DFT results

PBEsol predicts that the band of the O-H stretch of hydrogen-bonded OH bonded to Ge (the higher in wavenumber of 2 such; one mode per cell) at the reacting site before the step Ge-O-H* + Hf(NMe2)4 → Ge-O-Hf(NMe2)3* + HNMe2 (earlier: GeCl4 binds at O-H and loses Cl as HCl, then H2O replaces the grafted group's Cl with OH, releasing HCl (three times)) on α-cristobalite SiO2(101) with 4.9 single silanols per nm² (1.6 nm² cell) has a d_avg of the bonds involved in the stretching mode of 0.996 Å.
rev-vdW-DF2 gives the band of the symmetric C-H stretch of CH2 bonded to C and Ir (one mode per cell) at the reacting site after the step Ru(EtCp)2 → C14H17Ru* + H* (Ru(EtCp)2 dissociates at a C-H bond of an ethyl's CH3) on Ir(111), with a quarter layer of O in fcc hollows (2×2) (in-plane cell area of 1.0 nm²) (remark: the product may have lower forms) a d_avg of the bonds involved in the stretching mode of 1.104 Å.
r2SCAN+rVV10 gives the band of the symmetric Si-O stretch of O bonded to Ga and Si (mixed with the Ga-O stretch of O bonded to Ga and Si; one mode per cell) at the reacting site after the step O-H* + O-SiH2(NEt2)* → (O)2SiH2* + HNEt2 (earlier: SiH2(NEt2)2 binds at O-H and loses NEt2 as HNEt2) on amorphous InGaZnO4 with 6.9 OH per nm² (1.2 nm² cell) (remark: one small patch, and a learned potential made the glass; the product may have lower forms) a d_avg of the bonds involved in the stretching mode of 1.628 Å, a Cartesian interatomic force constant along the bond of 26.5 eV/Å² and a band composition (share of the assigned motion) of 57 %.
r2SCAN+rVV10 predicts that the band of the antisymmetric C-H stretch of CH3 bonded to C (one mode per cell) at the reacting site before the step Et* + H* → C2H6 (earlier: C2H6 dissociates at a bond to H) on Mo(110) (clean) (in-plane cell area of 1.1 nm²) has a d_avg of the bonds involved in the stretching mode of 1.092 Å and a Cartesian interatomic force constant along the bond of 30.4 eV/Å².
r2SCAN+rVV10 gives the band of the symmetric N-H stretch of hydrogen-bonded NH2 bonded to Si (one mode per cell) at the reacting site after the step N-H* + SiMe3(NMe2) → N-SiMe3* + HNMe2 on β-Si3N4(10-10) with 4.5 NH2 and 4.5 NH per nm² (1.3 nm² cell) (remark: the product may have lower forms) a d_avg of the bonds involved in the stretching mode of 1.017 Å, a Cartesian interatomic force constant along the bond of 39.3 eV/Å² and a length of the H···N hydrogen bond of 2.14 Å.
rev-vdW-DF2 predicts that the band of the symmetric Si-C stretch of CH3 bonded to Si (mixed with the Al-N stretch of N bonded to three Al and Si; skeletal bend at Al bonded to four N; the higher in wavenumber of 2 such; one mode per cell) at the reacting site after the step SiMe3(NMe2) → SiMe3* + NMe2* on clean AlN(10-10) slab (in-plane cell area of 0.9 nm²) (remark: the product may have lower forms) has a d_avg of the bonds involved in the stretching mode of 1.879 Å.
PBEsol gives the band of the symmetric Mo-O stretch of O bonded to Mo (one mode per cell) at the reacting site before the step O-H* + O-MoO2Cl* → (O)2MoO2* + HCl (earlier: MoO2Cl2 binds at O-H and loses Cl as HCl) on Si(100)-(2×1):H,OH (one of each per dimer, OH at the same end of every dimer in a row) (in-plane cell area of 1.2 nm²) (remark: another conformer than in r2SCAN+rVV10) a d_avg of the bonds involved in the stretching mode of 1.691 Å.